We ran B3LYP-D4/C-PCM on the fourth intermediate in the aqueous cleavage of the Si-H bond of SiH(NH2)2-H (a cluster model of hydrogen-rich nitride or polysilazane) by water (3 further explicit waters, in pure water, associative path; at this point: adduct) and found that its Si(central)–H(leaving) bond length is 1.511 Å.